Computed values

formula; space group; system; functional; remark; result
half-Heusler NaCdAs (110); -; d_slab = 4.6 Å; DFT-LDA; -; surface energy 0.48 J/m²
CuAu-type copper indium sulfide; -; substitutional lithium impurity at the copper site, 1 out of 8; SOGGA; doubtful: it includes the strain energy of another functional's geometry; energy of substitution -1.67 eV
cubic CaTl₃ intermetallic; Pm3̄m; (111) facet, d_slab = 22.0 Å; rMS-RPBEl; doubtful: it includes the strain energy of another functional's geometry; surface energy 0.33 J/m²
Pd2Au3Sn2; C2/m; (100) surface, 9.2 Å film; r2SCAN+SOC; doubtful: it includes the strain energy of another functional's geometry; surface energy 0.87 J/m²
V6CuP; P3; -; HSE; -; calculated band-gap energy 0.00 eV
Sn2NiF6; P-3; -; rVV10; -; net magnetization 0.22 μB/atom
TaCo6Al5; Cmmm; (010) surface, 12.2 Å film; GGA-PBEsol; -; net magnetization 0.00 μB/atom
ScNbB3; Cmcm; -; HSE; doubtful: it includes the strain energy of another functional's geometry; ΔH_f -0.90 eV atom⁻¹
trigonal AgCuAl₄ intermetallic; P3m1; -; GGA-PBEsol; -; K_0 99 GPa
hexagonal Au₂Ga₂Sn intermetallic; P6₃/mmc; -; r2SCAN+SOC; -; V/N 20.2 Å^3/atom
cubic MgScRhPd intermetallic; F4̄3m; (110) facet, d_slab = 11.2 Å; GGA-PBEsol; -; surface energy 1.52 J/m²
rhombohedral lithium tantalum oxide Li₇TaO₆; R3; substitutional iron impurity at the lithium site (site 1 of 3), 1 out of 28; SOGGA11-X; -; "calculated HOMO-LUMO energy gap ΔE_HL 3.236 eV; net spin magnetization integrated over the cell 3 Bohr magnetons; maximum local spin moment 2.980 Bohr magnetons"
tetragonal lanthanum molybdenum oxide La₂MoO₆; I4₁/acd; substitutional ruthenium impurity at the molybdenum site, 1 out of 4; r²SCAN; -; "net spin magnetization integrated over the cell 2 Bohr magnetons; maximum local spin moment 0.920 Bohr magnetons"
orthorhombic lead tin sulfide Pb₅Sn₃S₈; Pmm2; -; r²SCAN; -; "unit-cell edge length a 4.168 Å; cell parameter along the b axis 11.87 Å; lattice parameter c 8.444 Å; calculated density 6.555 g/cm³; average nearest-neighbour interatomic distance 2.857 Å; average distance between Pb and its 6 nearest neighbours 2.988 Å"
orthorhombic platinum silicide; Pnma; substitutional niobium impurity at the silicon site, 1 out of 16; SCAN; -; near-Fermi-level density of states (DOS, window half-width ≈ 0.4 eV) 0.265 states/eV per atom
NbMo7; R-3m; -; vdW-DF-C09; -; near-Fermi-level density of states (DOS, window half-width ≈ 0.4 eV) 0.565 states/eV per atom
trigonal AgZnGa intermetallic; P3m1; (112̄0) facet, d_slab = 4.4 Å; r2SCAN+D3(BJ)-ATM; -; electron work function 4.36 eV
tetragonal iron gallium tin germanide Fe₄Ga₂SnGe; I4/mmm; -; GGA-PBEsol; -; ΔH_f -0.03 eV atom⁻¹
LaPdP; P63/mmc; -; vdW-DF-cx; doubtful; near-Fermi-level density of states (DOS, window half-width ≈ 0.4 eV) 0.381 states/eV per atom
tetragonal Ca₄Ir₄Ga₂SiGe; I4mm; -; MACE-MPA-0 (machine-learned potential); -; ΔH_f -0.67 eV atom⁻¹
tetragonal MgAg₂SiS₄ (100); I4̄2m; d_slab = 11.0 Å; HSE; -; IP 6.96 eV
tetragonal barium chromium sulfide BaCrS₂; P4/nmm; substitutional cesium impurity at the barium site, 1 out of 8; r²SCAN; doubtful: the moment doesn't fit the electron count, so bands are partly filled on this k-mesh; calculated HOMO-LUMO energy gap ΔE_HL 0.000 eV
hexagonal SrPtGa intermetallic; P6̄m2; neutral carbon interstitial, supercell size: 24 atoms, reference: pure elements; LAK; doubtful: it includes the strain energy of another functional's geometry; E_f 2.68 eV
Mg6AuBi2; P-62m; (10-10) surface, 19.8 Å film; r²SCAN; -; surface energy 0.46 J/m²